First-principles data

Calculations on Ca5Au3 [I4/mcm] (r2SCAN structure) with HSE06 + Boltzmann transport with a constant mean free path (remark: not checked against measurements) yield a transverse orbital magnetoresistance Δρ/ρ at Bλ = 100 T nm (averaged over three axes) of 6.9 %, a transverse orbital magnetoresistance Δρ/ρ at Bλ = 1000 T nm (averaged over three axes) of 110 %, a three-axis-averaged longitudinal orbital magnetoresistance at Bλ = 100 T·nm of 3.5 % and a three-axis-averaged longitudinal orbital magnetoresistance at Bλ = 1000 T·nm of 41 %.
With r2SCAN + spin-orbit coupling + Boltzmann transport with a constant mean free path, we obtain for LaCu2 [P6/mmm] (crystal structure from r2SCAN) (remark: not checked against measurements) a transverse orbital magnetoresistance Δρ/ρ at Bλ = 100 T nm (averaged over three axes) of 0.88 %, a transverse orbital magnetoresistance Δρ/ρ at Bλ = 1000 T nm (averaged over three axes) of 33 %, a three-axis-averaged longitudinal orbital magnetoresistance at Bλ = 100 T·nm of 0.38 % and a three-axis-averaged longitudinal orbital magnetoresistance at Bλ = 1000 T·nm of 10 %.
Calculations on LiPd2Tl [I4/mmm] (crystal structure from r2SCAN) with PBEsol + Boltzmann transport with a constant mean free path (remark: not checked against measurements) yield a transverse orbital magnetoresistance Δρ/ρ at Bλ = 100 T nm (averaged over three axes) of 0.60 %, a transverse orbital magnetoresistance Δρ/ρ at Bλ = 1000 T nm (averaged over three axes) of 21 %, a three-axis-averaged longitudinal orbital magnetoresistance at Bλ = 100 T·nm of 0.32 % and a three-axis-averaged longitudinal orbital magnetoresistance at Bλ = 1000 T·nm of 9.0 %.
With r2SCAN + spin-orbit coupling + Boltzmann transport with a constant mean free path, we obtain for AgCd [Pm-3m] (r2SCAN structure) (remark: not checked against measurements; the lattice has imaginary phonons at 295 K in one or more functionals) a transverse orbital magnetoresistance Δρ/ρ at Bλ = 100 T nm (averaged over three axes) of 0.76 %, a transverse orbital magnetoresistance Δρ/ρ at Bλ = 1000 T nm (averaged over three axes) of 18 %, a three-axis-averaged longitudinal orbital magnetoresistance at Bλ = 100 T·nm of 0.18 % and a three-axis-averaged longitudinal orbital magnetoresistance at Bλ = 1000 T·nm of 6.7 %.